added Pt atom in a-Al2O3, mean over the most stable site of each cell by r²SCAN+rVV10 on r²SCAN geometries (remark: not checked against measurements; a learned potential made the glass; charge or spin leaves the guest in some cells; an electronic state is unsure; inside a band) => (4+/3+) charge transition level above the VBM -0.72 eV
baddeleyite-type HfO2, barium on the hafnium site (Ba_Hf) by HSE (remark: the host's gap may be too narrow) => (0/2-) charge transition level above the VBM 1.55 eV, (0/2-) charge transition level below the CBM 4.17 eV
alpha-quartz SiO2 [P3_221], carbon–phosphorus complex (C_O–P_Si), net magnetization 0 μB (q = +3), 1 μB (q = +2) by HISS (remark: one charge is never the lowest (negative U); the pair isn't bound at some charges; an unsure charge correction; this method missed its lab check) => (3+/2+) charge transition level above the VBM 1.95 eV, (3+/2+) charge transition level below the CBM 7.03 eV
GaP, palladium on the gallium site (Pd_Ga), net magnetization 2 μB (q = -1), 1 μB (q = -2) by HISS (remark: the spin is unsure; this method missed its lab check) => (-/2-) charge transition level above the VBM 1.62 eV, (-/2-) charge transition level below the CBM 0.92 eV
HfSiO4 [I4_1/amd], nitrogen on the oxygen site (N_O), net magnetization 1 μB (q = +4), 2 μB (q = +3) by DD-r²SCAN (remark: it has rearranged away from the named sites; the same atoms are lower as another defect; one charge is never the lowest (negative U); the spin is unsure) => (4+/3+) charge transition level above the VBM 3.44 eV, (4+/3+) charge transition level below the CBM 5.14 eV
HfZrO4 [Pc], sulfur on the oxygen site (S_O), O position, neighbour shell 2 Hf + 2 Zr averaging 2.19 Å, spin moment 1 μB at q = +5, 0 μB at q = +4, metastable at q = +4 by HISS (remark: it has rearranged away from the named sites; one charge is never the lowest (negative U); an unsure charge correction; a lower structure may be missing; this method missed its lab check) => (5+/4+) charge transition level above the VBM 1.48 eV, (5+/4+) charge transition level below the CBM 5.01 eV
Si, gold–manganese complex (Au_Si–Mn_i), most stable geometry for each charge state by HSE => (+/0) charge transition level above the VBM 0.48 eV, pressure coefficient of ε(+1/0) − E_V 1 meV/GPa, pressure dependence of the (+1/0) level depth below E_C, d(E_C − E_T)/dP -18 meV/GPa
fluorite CaF2, gold on the calcium site (Au_Ca) by G0W0@r²SCAN + r²SCAN relaxation energies (remark: spin-orbit coupling matters here, and is left out; less sure for a partly filled d or f shell; the carriers may be the host's own; a charge may not be stable; the host's gap may be too narrow; not converged with the cell's size; not checked against measurements) => (2+/+) charge transition level above the VBM 1.64 eV
Al2SbAs [P-4m2], silicon on the antimony site (Si_Sb), alloy with ordered site occupancies by DD-RSH-CAM (remark: spin-orbit coupling matters here, and is left out; may be too deep; this method missed its lab check) => (0/-) charge transition level above the VBM 0.30 eV, (0/-) charge transition level below the CBM 1.13 eV
rutile TiO2, technetium on the titanium site (Tc_Ti), net magnetization 3 μB (q = 0), 2 μB (q = -1) by HISS (remark: depends on the cell's size; this method missed its lab check) => (0/-) charge transition level above the VBM 3.53 eV, (0/-) charge transition level below the CBM 0.62 eV
4H-SiC [P6_3mc], germanium–sulfur complex (Ge_Si–S_C), hh configuration (C at an h site, Si at an h site), magnetic moment 1 μB in charge state +1 and 0 μB in charge state 0 by HISS (remark: the pair isn't bound at some charges; this method missed its lab check) => (+/0) charge transition level above the VBM 3.18 eV, (+/0) charge transition level below the CBM 0.50 eV
an adatom of In on free-standing monolayer PdSe2 (pentagonal) by dielectric-dependent range-separated hybrid r²SCAN (remark: such values missed their lab check) => (+/0) charge transition level above the VBM 1.47 eV, (+/0) charge transition level below the CBM 1.34 eV, ε(+1/0) − E_vac -4.83 eV, (0/-) charge transition level above the VBM 2.08 eV, (0/-) charge transition level below the CBM 0.72 eV, ε(0/-1) − E_vac -4.22 eV
monoclinic ZrO2 [P21/c], interstitial Zr, net spin 1 μB at charge +3 and 0 μB at charge +2 by DD-r²SCAN => (3+/2+) charge transition level above the VBM 4.16 eV, (3+/2+) charge transition level below the CBM 1.85 eV
bixbyite In2O3 [Ia-3], Ge on In's site next to N on O's site, in its lowest form at each charge by r²SCAN (remark: its two charges lie on unlike sites or axes; not checked against measurements) => (3+/0) charge transition level above the VBM 0.75 eV, pressure coefficient of ε(+3/0) − E_V -28 meV/GPa, pressure dependence of the (+3/0) level depth below E_C, d(E_C − E_T)/dP 61 meV/GPa
alpha-Si3N4, gadolinium on the silicon site (Gd_Si), Wyckoff position 6c, coordinated by 4 N at an average distance of 1.74 Å by HSE (remark: the carriers may be the host's own; a charge may not be stable; the host's gap may be too narrow; not checked against measurements; 4f levels left out) => (-/3-) charge transition level above the VBM 5.68 eV, (-/3-) charge transition level below the CBM 0.46 eV
α-Al2O3 [R-3c], aluminum self-interstitial (Al_i), total magnetic moment 1 μB for q = 0 and 0 μB for q = -1, metastable configuration at q = -1 by DD-r²SCAN => (0/-) charge transition level above the VBM 8.74 eV, (0/-) charge transition level below the CBM 1.41 eV